Simulation summary

HSE06+D3(BJ) predicts that As3SeS2Cl3 (P1) (P1 order with 53% unlike pairs) has a hole mass (harmonic mean over directions) of 1.090 m_e.
LAK gives Mn₃Si (Pm-3n) a net magnetic moment of 2.83 μB per atom.